{"formula": "HgZn3Se4", "sg": "Pmn21", "case": "Fe on Zn's site, site 2a at 0 0.83 0.49, in the growth that favours it most", "xc": "r2SCAN+rVV10 with HSE06 band edges", "remark": "further charges may be stable", "defect formation energy at mid-gap [eV]": 0.30}
{"formula": "diamond-cubic Ge", "sg": "Fd-3m", "case": "Te on Ge's site, in the growth that favours it most", "xc": "r2SCAN with HSE06 band edges", "defect formation energy at mid-gap [eV]": 2.06}
{"formula": "Mg₃MoN₄", "sg": "Pmn2₁", "case": "interstitial Mo, host decomposition products as atomic reservoirs", "xc": "r2SCAN with HSE06 band edges", "remark": "further charges may be stable", "defect formation energy at mid-gap [eV]": 5.19}
{"formula": "AgCdAlTe3", "sg": "Cm", "case": "Si on Al's site, in the growth that favours it most", "xc": "r2SCAN+rVV10 with HSE06 band edges", "defect formation energy at mid-gap [eV]": 0.89}
{"formula": "calcium scandium oxide", "sg": "Fd3̄m", "case": "Li on the Ca site, growth conditions giving the lowest defect formation energy", "xc": "r2SCAN with HSE06 band edges", "defect formation energy at mid-gap [eV]": 0.28}
{"formula": "Ta2Pt3Se8", "sg": "Pbam", "case": "N on Se's site, site 4g at 0.03 0.84 0, in the growth that favours it most", "xc": "r2SCAN with HSE06 band edges", "defect formation energy at mid-gap [eV]": 2.50}
{"formula": "YF3", "sg": "P63/m", "case": "Tm on Y's site, in the growth that favours it most", "xc": "r2SCAN with HSE06 band edges", "defect formation energy at mid-gap [eV]": 0.20}
{"formula": "BaCaMgSbP", "sg": "Cmc2₁", "case": "Li on the Ca site, growth conditions giving the lowest defect formation energy", "xc": "r2SCAN+rVV10 with HSE06 band edges", "remark": "further charges may be stable", "defect formation energy at mid-gap [eV]": 1.32}